- bond scission in Mo(NH2)(OH)* to give Mo(NH2)* and OH* on a β-Mo2N(001) slab terminated by Mo and N atoms: harmonic transition-state theory on optB88-vdW//rev-vdW-DF2 (remark: the same calculation in rev-vdW-DF2 missed its lab check on barriers; the program warned about an electronic state) log10 of the forward rate constant in s⁻¹ (200 °C) -3.1, log10 of the forward rate constant in s⁻¹ (300 °C) -0.3, log10 of the forward rate constant in s⁻¹ (400 °C) 1.7, log10 of the backward rate constant in s⁻¹ (300 °C, per site at unit coverages) 9.3
- (0001) facet of hexagonal La2O3 bearing 10.0 hydroxyl (OH) groups per square nanometer, HfCl4 adsorbed, surface cell area 1.20 nm²: r2SCAN+rVV10 (remark: not checked against measurements; includes a rearrangement of the surface; the slab has a lower form; the surface has many forms, and lower ones may exist) molecular adsorption energy (negative if bound) -3.93 eV
- bare Ru(0001), reaction HfCp(NMe2)3 → Hf(C5H5)(NMe2)2* + NMe2* (HfCp(NMe2)3 = (cyclopentadienyl)tris(dimethylamido)hafnium) at a full inhibitor layer of 1,2,4-triazole (bound by triazole → C2H3N3*; 3.8 per nm²), less one molecule per cell,, 1.57 nm² cell, gas at 10 Pa: transition-state theory on r2SCAN+rVV10 (remark: not checked against measurements; an unconfirmed saddle; with estimated vibrations) log10 of the prefactor of the reaction from the adsorbed state in s⁻¹ (250 °C) 8.4, log10 of the rate constant of the reaction from the adsorbed state in s⁻¹ (250 °C) 1.4
- H-covered Si(001)-2×1, strained by −3.0% in its plane, reaction PH3(g) + H* → PH2* + H2(g) (exchange with a surface group; the two bonds swap partners) at a surface Si atom, 2.22 nm² cell: ωB97M-V//r2SCAN+rVV10 (remark: not checked against measurements) activation barrier (from the adsorbed state) 2.55 eV, transition-state energy (relative to the separated reactants) 2.31 eV, reverse barrier (from the adsorbed products) 2.56 eV, overall barrier (largest rise from any state to a later one, desorption included) 2.55 eV
- nitrided SiO2 on Si(001), O atom (bonded to 2 Si at 1.62 to 1.66 Å with an angle of 144°; 3.2 Å from the defect's centre; 1.7 Å into the amorphous SiO2 from the interface) at a Si dangling bond (backed by three Si, a model of the Pb1 centre) (charge -1; 0.3 Å into the Si from the interface) in a stack: PBEsol ΔSCF on HSE06 geometries (remark: atoms' shifts narrowly missed their lab check; one small model of the interface) core-level O 1s binding-energy shift (relative to the mean line inside the amorphous SiO2 without the defect) -1.23 eV, initial-state part of the O 1s shift (relative to the mean line inside the amorphous SiO2 without the defect) -0.59 eV, final-state (screening) part of the O 1s shift (relative to the mean line inside the amorphous SiO2 without the defect) -0.64 eV
- PbZrO3 (space group Pbam), H on O's site, on the 4g site with 2 Zr + 1 Pb neighbours at a mean 2.21 Å: r2SCAN Bader charge of the H atom (defect charge +1) -0.64 e, Bader charge of the H atom (defect charge -1) -0.63 e
- SrCd2Ge2 (space group I4/mmm), geometry optimized at the r²SCAN level: LAK mean Fermi velocity 6.33 ×10⁵ m/s
- the aqueous cleavage of the Si-Ge bond of Si(OSiH3)(GeH3)2-GeH3 (a cluster model of SiGe under its native oxide) by OH⁻, 3 further explicit waters, etchant at 1 mol/L, associative path: LC-ωPBE-D3(BJ)/SMD//B3LYP-D4 (remark: this method missed its lab check) Gibbs energy of the reactant complex relative to the separated reactants (25 °C) 35.7 kJ/mol, Gibbs energy of the first intermediate relative to the separated reactants (adduct, 25 °C) 18.0 kJ/mol, Gibbs energy of the second transition state relative to the separated reactants (Si-Ge breaks, 25 °C) 29.3 kJ/mol, Gibbs energy of the second intermediate relative to the separated reactants (with the bond broken and a new group on the center, 25 °C) 9.3 kJ/mol, Gibbs energy of the third transition state relative to the separated reactants (H transfer, 25 °C) 11.8 kJ/mol, Gibbs energy of the product complex relative to the separated reactants (25 °C) -86.0 kJ/mol
- Co(cyclo[CCHCHCHCH]) adsorbed on Co/Si-terminated CoSi(100): RPBE//rev-vdW-DF2 (remark: the same calculation in rev-vdW-DF2 missed its lab check) formation energy (against Co(s), CH4(g) and H2(g)) 6.59 eV
- Mo(100) surface carrying 5.1 adsorbed fluorine atoms per nm², with no termination before adsorption, 0.79 nm² supercell: r2SCAN+rVV10 (remark: r2SCAN+rVV10's magnetism here may be an artefact) number of broken back bonds in the cell 0.0
- elemental tantalum (space group Im-3m), Mo–vacancy pair, most stable configuration on the diffusion path: RPBE (remark: the same calculation in PBEsol missed its lab check) lowest principal value of the elastic dipole (positive if it expands the crystal) -13.6 eV, middle principal value of the elastic dipole (positive if it expands the crystal) -12.5 eV, highest principal value of the elastic dipole (positive if it expands the crystal) -12.5 eV
- an isolated pair of neutral Cu and Sb atoms, lowest electronic state found, relative to the separate atoms: scalar-relativistic ωB97M-V (remark: not checked against measurements) interaction energy (0.3 Å apart) 9119.7 eV, interaction energy (0.35 Å apart) 6122.1 eV, interaction energy (0.4 Å apart) 4292.2 eV, interaction energy (0.45 Å apart) 3069.9 eV, interaction energy (0.5 Å apart) 2184.5 eV, interaction energy (0.6 Å apart) 1172.0 eV
- m-zirconium(IV) oxide, substitutional W impurity at the Zr site, net spin moment: 1 μB for charge +1, 2 μB for charge 0: r2SCAN (remark: the host also self-traps holes; such barriers missed their lab check, and real ones can be far lower) Marcus capture barrier (hole capture at charge 0) 1.20 eV
- LiNbO3 (space group R3c), LiNbO3-type structure, in shear on (01-12) along [01-1-1], other stresses relaxed: r2SCAN distance between the Li-O neighbours that the load stretches most (at 14% shear strain) 2.419 Å, distance between the Li-O neighbours that the load stretches most (at 15.8% shear strain) 2.553 Å, distance between the Li-O neighbours that the load stretches most (at 16.6% shear strain) 2.627 Å
- monoclinic P21/c HfO2 with 6.25% cation-site La doping and 1.56% of O sites vacant for charge compensation, σ = 0, single SQS configuration, Hf30La2O63: r2SCAN+rVV10 (remark: not checked against measurements) energy relative to the polar Pca21 phase -16.8 meV per formula unit
- gallium monoarsenide (space group F-43m), O substituting for As at the As core of a 90° Shockley partial, Burgers vector 1/6⟨112⟩, line along ⟨110⟩, glide plane (111), core structure: glide set, with the double-period reconstruction, one defect per 16.0 Å of line: dielectric-dependent r2SCAN hybrid on r2SCAN geometries (remark: the same calculation in r2SCAN missed its lab check in Si; includes the potential of a charged line, which depends on the cell) binding energy to the dislocation (positive if they attract, Fermi level at mid-gap, charge -1 at the core and +1 in the bulk) 2.13 eV
- SiH3⁻ formation from gaseous ZnH(SiH3) by electron-induced ion-pair dissociation, leaving ZnH⁺: PBE0-D3(BJ)//ωB97X-D3(BJ) (remark: not checked against measurements) thermochemical threshold energy at 0 K 9.46 eV
- elementary step W(OH)Cl4* + * → WCl4* + OH* on tetragonal WSi2(112) with Si termination: rev-vdW-DF2 (remark: the surface itself rearranges; a reactant or product has no intact minimum) W-O distance in the transition state (breaking bond) 3.16 Å, magnitude of the transition state's imaginary frequency (rigid slab) 236 cm-1, net Bader charge on the adsorbate in the transition state -1.74 e, zero-point correction to the forward barrier -0.03 eV
- Si substituting for Ni at the coincidence interface of Si-terminated NiSi2(111) with Ta-terminated WC-type TaN(0001), one antisite atom per 0.88 nm², 7:12 coincidence of surface cells, 10.9° rotation, TaN strained by -1% and -1%: r2SCAN (remark: this method missed its lab check; an idealized interface, with no sites tried inside the TaN; the host has moments that may be an artifact; the conductor would break within itself first) Rice-Wang change in the work of separation per antisite atom (negative if embrittling) (antisite atom on the TaN fracture surface) -0.17 eV, change in the work of separation per area (antisite atom on the TaN fracture surface) -0.03 J/m²
- CoSi2 (space group Fm-3m), free-standing 1.13 nm thick (110) film, 6 atomic layers, with 5 F atoms/nm² adsorbed in an ordered layer on the top face, 300 K, current along [001]: r2SCAN (remark: not checked against measurements) ballistic conductance per width (Fermi level shifted by -0.2 eV) 4.99 G₀/nm, ballistic conductance per width (Fermi level shifted by -0.1 eV) 4.64 G₀/nm, ballistic conductance per width (Fermi level shifted by +0.1 eV) 6.24 G₀/nm, ballistic conductance per width (Fermi level shifted by +0.2 eV) 5.76 G₀/nm
- zinc-blende SiGe (space group F-43m), substitutional Ni impurity at the Si site, ordered alloy, total magnetic moment 1 μB for q = -1 and 2 μB for q = -2: r2SCAN (remark: the spin is unsure; such values missed their lab check) relaxation energy (charge -1, from the geometry of charge -2) 0.06 eV, Huang Rhys factor (charge -1, from the geometry of charge -2) 4.2, effective phonon energy (charge -1, along the -1/-2 configuration coordinate) 14 meV, relaxation energy (charge -2, from the geometry of charge -1) 0.08 eV, Huang Rhys factor (charge -2, from the geometry of charge -1) 5.5, effective phonon energy (charge -2, along the -1/-2 configuration coordinate) 14 meV
- amorphous In-Ga-Zn oxide (In:Ga:Zn = 3:1:2), H atom (neighbours Zn at 1.91 Å (which has 3 O), In at 1.94 Å (5 O); nearest O at 2.63 and 2.66 Å) at an O vacancy holding one H (charge +1; as H on metal; the missing O was bonded to 3 In and 1 Zn; nearest metals Zn at 2.0 Å, In at 2.2 Å, In at 2.5 Å, In at 2.5 Å and In at 3.6 Å): HSE06 on r2SCAN geometries (remark: such values missed their lab check, which had only other elements; a learned potential made the glass) quadrupole coupling C_Q of ²H 0.042 MHz, field-gradient asymmetry η 0.13
- nickel monosilicide (space group Pmmn), top-surface normal (011), J ∥ [100], single crystal, p = 0, b > a setting: r2SCAN + a Boltzmann size-effect model (remark: not checked against measurements; its bulk resistivity comes from a calculation that missed its lab check) square-wire resistivity at 295 K (5 nm wide) 35.8 μΩ cm, square-wire resistivity at 295 K (10 nm wide) 24.0 μΩ cm, square-wire resistivity at 295 K (20 nm wide) 17.6 μΩ cm
- alpha-Al2O3 (space group R-3c), interstitial Ir, net spin 1 μB at charge +2 and 0 μB at charge +1: DD-r2SCAN (remark: such values missed their lab check) emission width at 0 K (electron capture at charge +2) 0.62 eV, emission width at 0 K (hole capture at charge +1) 0.67 eV